First-principles data

[r2SCAN+rVV10] FeNiTe (P-3m1), sheet, 2 layers (remark: doubtful: differences from other cells or methods may come from unequal k-meshes, smearings or other settings): magnetic moment = 1.11 μB per atom
[LDA] FeNiPt2(100) (I-4m2, #119), film thickness 7.4 Å: magnetic moment = 1.09 μB per atom
[HSE12s] Co4IrNi3(11-20) (P3m1, #156), film thickness 5.1 Å (remark: doubtful: the cells may be in different spin or electronic states, so their differences needn't come from the stated change): magnetic moment = 1.49 μB per atom
[PBEsol] Cr2FePtZr8 (C222, #21): magnetic moment = 0.09 μB per atom
[PBEsol+SOC] AuCoIn (P3m1, #156): magnetic moment = 0.31 μB per atom
[AM05] perovskite LaNiO3(11-20) (R-3c, #167), film thickness 5.4 Å: magnetic moment = 0.21 μB per atom
[r2SCAN+rVV10] Mn3PtS8 (R-3m, #166), two-dimensional crystal, number of layers: 1: magnetic moment = 0.75 μB per atom
[PBEsol] CoIr3(11-20) (R-3m, #166), film thickness 6.7 Å: magnetic moment = 0.50 μB per atom
[PBEsol] Al5CoCuPt(110) (P4mm, #99), film thickness 10.0 Å: magnetic moment = 0.00 μB per atom
[r²SCAN] Ni4Rh(110) (I4/m, #87), film thickness 4.0 Å: magnetic moment = 0.92 μB per atom
[vdW-DF2] Ba2CaO6Ru (Fm-3m, #225) (remark: not the ground state): magnetic moment = 0.20 μB per atom
[r²SCAN] In6LaMg2PrPt2 (Pmm2, #25): magnetic moment = 0.21 μB per atom
[PBEsol] Cu4NiPt5(110) (P4/mmm, #123), film thickness 5.8 Å: magnetic moment = 0.14 μB per atom
[BEEF-vdW] Co3Ir6ScZr2 (C2/m, #12): magnetic moment = 0.09 μB per atom
[MS-B86bl] TiMnRuAl (F-43m), (110) surface, 6.3 Å film (remark: doubtful): magnetic moment = 0.68 μB per atom
[r2SCAN+SOC] SmNi2Si2 (I4/mmm): magnetic moment = 1.18 μB per atom
[r2SCAN+D3(BJ)] NbTe8V3 (R-3m, #166): magnetic moment = 0.35 μB per atom
[vdW-DF] Fe5Co3PdNi (P4mm), (110) surface, 7.6 Å film: magnetic moment = 1.99 μB per atom
[HSE06] Fe3Ga2(10-11) (R-3m, #166), film thickness 10.1 Å: magnetic moment = 1.63 μB per atom
[r²SCAN] Co4FeNi4(001) (I4/mmm, #139), film thickness 5.2 Å: magnetic moment = 1.53 μB per atom
[r²SCAN] Ge3NiTi4(100) (I4/mcm, #140), film thickness 9.7 Å: magnetic moment = 0.31 μB per atom
[r²SCAN] Fe2MnNi2Pd(110) (P4/mmm, #123), film thickness 7.4 Å: magnetic moment = 1.99 μB per atom
[LDA (VWN)] Co4Ni (Immm, #71): magnetic moment = 1.38 μB per atom
[PBEsol] Co2NiPd6(010) (Fmmm, #69), film thickness 11.1 Å: magnetic moment = 0.77 μB per atom
[PBEsol] GdPd2Ga3 (P6/mmm): magnetic moment = 1.17 μB per atom
[r²SCAN] CeScSi (I4/mmm, #139) (remark: doubtful: the cell isn't fully relaxed): magnetic moment = 0.65 μB per atom
[r²SCAN] CaRhCoP2 (I-4m2), (100) surface, 3.9 Å film: magnetic moment = 0.00 μB per atom
[r²SCAN] KO2Pr (R-3m, #166): magnetic moment = 0.50 μB per atom
[r²SCAN] C3Cr2Ti2(10-11) (R-3m, #166), film thickness 5.1 Å: magnetic moment = 0.30 μB per atom
[PBEsol] MnNiSe3(0001) (R-3, #148), film thickness 10.5 Å: magnetic moment = 0.51 μB per atom
[HSE06] Ba2NiO6U (Fm-3m, #225): magnetic moment = 0.20 μB per atom
[LDA] YMn2PN (Cmcm), (100) surface, 3.6 Å film: magnetic moment = 1.69 μB per atom